DFT results

[r²SCAN with hybrid band edges] 4H-SiC channel with an amorphous Al₀.₇Er₀.₃O₁.₅ dielectric (remark: a learned potential made the glass; this method failed a lab check: barrier for electrons; 4f levels left out): electron barrier = 0.885 eV
[r²SCAN+rVV10 with HSE06 band edges] Fm-3m Pt(100) on Pnma BaCO3(101) (remark: this method failed a lab check: a barrier's change between two metals on one substrate): electron barrier = 3.64 eV, hole barrier = 2.63 eV
[r²SCAN with HSE06 band edges] film of Ti₅Si₃ on Cd₂SeTe(001) (remark: this method failed a lab check: a barrier's change between two contacts on one III–V crystal; this method failed a lab check: a barrier's change between two nitrides or other such compounds on Si or Ge): electron barrier = -0.145 eV, hole barrier = 1.24 eV
[r²SCAN+rVV10 with HSE06 band edges] Cr₃C(010) deposited on Ba₃As₁₄(011) (remark: this method failed a lab check: a barrier's change between two metals on one substrate): electron barrier = 1.05 eV, hole barrier = 0.707 eV
[r²SCAN+rVV10 with HSE06 band edges] AgMg(110) on BeO(10−10) (wurtzite structure): electron barrier = 4.49 eV
[r²SCAN+rVV10 with HSE06 band edges] Cu₆Sn₅(100) deposited on tetragonal HfO₂(100), lattice match 2 (remark: this method failed a lab check: a barrier's change between two metals on one substrate): electron barrier = 2.26 eV, hole barrier = 4.05 eV
[r²SCAN+rVV10 with HSE06 band edges] Fm-3m Al(111) on P-1 HfZrO4(101) [baddeleyite (-101)] (remark: this method failed a lab check: a barrier's change between two metals on one substrate): electron barrier = 1.05 eV, hole barrier = 4.32 eV
[r²SCAN+rVV10 with HSE06 band edges] I4/mcm Fe2B(101) on F-43m ZnSe(110) (remark: this method failed a lab check: a barrier's change between two metals on one substrate): electron barrier = 0.709 eV, hole barrier = 1.63 eV
[r²SCAN+rVV10 with HSE06 band edges] Mo₅Si₃(110) deposited on Ag₂BaSnS₄(001) (remark: this method failed a lab check: a barrier's change between two metals on one substrate): electron barrier = 0.866 eV, hole barrier = 0.454 eV
[r²SCAN+rVV10 with HSE06 band edges] ErMg(100) deposited on LaCuO₂(01-12) (remark: this method failed a lab check: a barrier's change between two metals on one substrate; 4f levels left out): electron barrier = 0.512 eV, hole barrier = 3.30 eV
[r²SCAN with HSE06 band edges] Bi on CdZnTe2(110) (remark: this method failed a lab check: a barrier's change between two contacts on one III–V crystal; this method failed a lab check: a barrier's change between two nitrides or other such compounds on Si or Ge): electron barrier = 0.772 eV, hole barrier = 0.705 eV
[r²SCAN with HSE06 band edges] film of NiGa on AlGaAs₂(110) (remark: this method failed a lab check: a barrier's change between two contacts on one III–V crystal; this method failed a lab check: a barrier's change between two nitrides or other such compounds on Si or Ge): electron barrier = 0.908 eV, hole barrier = 0.831 eV
[r²SCAN+rVV10 with HSE06 band edges] I4/mmm Hf3Te2(001) on F-43m TiPtGe(100) (remark: this method failed a lab check: a barrier's change between two metals on one substrate): electron barrier = 1.13 eV, hole barrier = 0.377 eV
[r²SCAN+rVV10 with HSE06 band edges] Mo₃B₂(110) deposited on Mg₂Sn(111) (remark: this method failed a lab check: a barrier's change between two metals on one substrate): electron barrier = -0.0985 eV, hole barrier = 0.140 eV
[r²SCAN with HSE06 band edges] Gd3Si5 on Si(001) (remark: 4f levels left out): electron barrier = 0.290 eV, hole barrier = 0.829 eV
[r²SCAN+rVV10 with HSE06 band edges] P-421c Pd4S(001) on P-3m1 Ge2Sb2Te5(0001) (remark: this method failed a lab check: a barrier's change between two metals on one substrate): electron barrier = 0.0908 eV, hole barrier = 0.242 eV
[r²SCAN+rVV10 with HSE06 band edges] NiSi(011) deposited on Cu₂HgSiS₄(010), lattice match 2 (remark: this method failed a lab check: a barrier's change between two metals on one substrate): electron barrier = 0.386 eV, hole barrier = 1.25 eV
[r²SCAN+rVV10 with HSE06 band edges] Pt(110) deposited on Ag₃AsS₃(11-20) (remark: this method failed a lab check: a barrier's change between two metals on one substrate): electron barrier = 1.50 eV, hole barrier = 0.274 eV
[r²SCAN+rVV10 with HSE06 band edges] NbAs₂(10-1) deposited on Xe(100) (remark: this method failed a lab check: a barrier's change between two metals on one substrate): electron barrier = 3.99 eV, hole barrier = 2.98 eV
[r²SCAN+rVV10 with HSE06 band edges] Au(111) deposited on Al₆Ge₅(10-11) (remark: this method failed a lab check: a barrier's change between two metals on one substrate): electron barrier = 0.462 eV, hole barrier = 0.345 eV
[r²SCAN+rVV10 with HSE06 band edges] P63/mmc Co(10-11) on Pna21 BeSiN2(010) (remark: this method failed a lab check: a barrier's change between two metals on one substrate): electron barrier = 3.57 eV, hole barrier = 2.94 eV
[r²SCAN+rVV10 with HSE06 band edges] Zr(10-10) deposited on SrZn₂As₂(10-11) (remark: this method failed a lab check: a barrier's change between two metals on one substrate): electron barrier = 0.238 eV, hole barrier = 0.850 eV
[r²SCAN with HSE06 band edges] film of Mo on BeTe(110) (remark: this method failed a lab check: a barrier's change between two contacts on one III–V crystal; this method failed a lab check: a barrier's change between two nitrides or other such compounds on Si or Ge): electron barrier = 1.45 eV, hole barrier = 0.957 eV
[r²SCAN+rVV10 with HSE06 band edges] Fm-3m YH2(111) on Cmcm Al2TiO5(010) (remark: this method failed a lab check: a barrier's change between two metals on one substrate): electron barrier = 0.436 eV, hole barrier = 4.29 eV
[r²SCAN+rVV10 with HSE06 band edges] Im-3m Mo(110) on P-3m1 CaMg2As2(0001), fit 3 (remark: this method failed a lab check: a barrier's change between two metals on one substrate): electron barrier = 0.404 eV, hole barrier = 1.44 eV
[r²SCAN+rVV10 with HSE06 band edges] Au(111) deposited on TbNiSb(110) (remark: this method failed a lab check: a barrier's change between two metals on one substrate; 4f levels left out): electron barrier = 0.246 eV, hole barrier = 0.202 eV
[r²SCAN+rVV10 with HSE06 band edges] Fm-3m Au(111) on Ibam Ba2ZnBi2(010) (remark: this method failed a lab check: a barrier's change between two metals on one substrate): electron barrier = 0.222 eV, hole barrier = -0.191 eV
[r²SCAN+rVV10 with HSE06 band edges] NiGe(011) deposited on Ag₃PS₄(110) (remark: this method failed a lab check: a barrier's change between two metals on one substrate): electron barrier = 1.24 eV, hole barrier = 1.06 eV
[r²SCAN+rVV10 with HSE06 band edges] 1L MoTe₂/Sb(01-12) (remark: this method failed a lab check: a barrier's change between two contacts, against spectra): electron barrier = 0.603 eV, hole barrier = 0.773 eV
[r²SCAN+rVV10 with HSE06 band edges] fcc Co(111) deposited on CdTe(110) (remark: this method failed a lab check: a barrier's change between two metals on one substrate): electron barrier = 0.0579 eV, hole barrier = 1.23 eV [measured: Co on CdTe: Schottky barrier for electrons = 0.7 eV (single crystal, n-type, chemically etched (Br in methanol) surface, approximate, I-V)]
[r²SCAN+rVV10 with HSE06 band edges] SiO₂(0001) (quartz type) with a Bi(0001) overlayer: electron barrier = 1.86 eV
[r²SCAN+rVV10 with HSE06 band edges] X1 oxyorthosilicate-structured La₂SiO₅(−101) with a Zn(0001) overlayer: electron barrier = 2.47 eV